Task: estimate the HSE06 result for a (100) slab of MnRbCs2O4 (Imm2) (d_slab = 12.5 Å).
Answer: electron affinity 1.50 eV

Task: estimate the WC result for an ultrathin sheet of GaHgTeI (remark: doubtful).
Answer: electron affinity 4.06 eV

Q: What does r2SCAN give for a (11-20) slab of Zn2STe (R3m) (d_slab = 6.1 Å)?
A: The electron affinity is 3.55 eV.

Task: estimate the optPBE-vdW result for a (100) slab of HfSr2S4 (Pbam) (d_slab = 14.6 Å).
Answer: electron affinity 3.92 eV

Q: What does HISS give for a (010) slab of Cd5S2Se2Te (Cm) (d_slab = 4.3 Å)?
A: The electron affinity is 3.39 eV.

Task: estimate the N12 result for a (110) slab of Zn2MgTe3 (Cmc21) (d_slab = 12.8 Å).
Answer: electron affinity 3.21 eV

Task: estimate the PBEsol+D3 result for an ultrathin sheet of SiP2.
Answer: electron affinity 4.32 eV

Task: estimate the HISS result for the (100) surface of CsBi2F7 (Cmmm) (14.5 Å film).
Answer: electron affinity 2.41 eV

Task: estimate the HSE06 result for the (11-20) surface of GaBN2 (P3m1) (4.3 Å film).
Answer: electron affinity 3.11 eV

Q: What does HSE06 give for the (001) surface of low-temperature orthorhombic NaCN (Pmmn) (14.6 Å film)?
A: The electron affinity is 2.07 eV.

Q: What does HSE06 give for the (100) surface of GeO2 (Pnma) (7.2 Å film)?
A: The electron affinity is 3.56 eV.

Q: What does WC give for a (10-11) slab of α-rhombohedral B (d_slab = 4.0 Å)?
A: The electron affinity is 5.16 eV.

Task: estimate the HSE06+D3(BJ) result for a sheet of InGaS3 (Cmc21) (1 layer).
Answer: electron affinity 4.29 eV

Q: What does mBEEF give for a (100) slab of AgLaSrSe3 (P21/m) (d_slab = 15.3 Å)?
A: The electron affinity is 3.87 eV.

Q: What does r2SCAN give for a (11-20) slab of BiMnCsCl6 (P312) (d_slab = 13.7 Å)?
A: The electron affinity is 3.40 eV.

Q: What does PBEsol give for the (11-20) surface of YZnAsO (R-3m) (5.9 Å film)?
A: The electron affinity is 3.18 eV.

Q: What does r2SCAN+D3(BJ) give for a (110) slab of RuCs2Cl6 (Fm-3m) (d_slab = 7.2 Å)?
A: The electron affinity is 5.53 eV.

Task: estimate the PBEsol result for a (11-20) slab of Al2Ga2NP3 (P3m1) (d_slab = 7.3 Å).
Answer: electron affinity 3.84 eV

Task: estimate the LDA result for a (110) slab of AgBO2 (I-42d) (d_slab = 8.2 Å).
Answer: electron affinity 4.69 eV

Q: What does HISS give for the (101) surface of Ag2CdI4 (I-42m) (17.0 Å film)?
A: The electron affinity is 3.54 eV.

Q: What does r2SCAN give for a (100) slab of Sn2Pb3Se2Te3 (C2/m) (d_slab = 12.7 Å)?
A: The electron affinity is 3.94 eV.

Task: estimate the HSE06 result for a thin (100)-oriented layer of AlInO3 (about 10 Å thick, orientation given in the ordered crystal's axes, with sulfur in place of the outermost oxygen).
Answer: electron affinity 4.50 eV

Q: What does HSEsol+SOC give for an ultrathin sheet of TiHf3S8 (R-3m) (1-layer slab)?
A: The electron affinity is 5.33 eV.

Q: What does N12-SX give for a (110) slab of ScNaCs2H6 (Fm-3m) (d_slab = 9.4 Å)?
A: The electron affinity is 1.53 eV.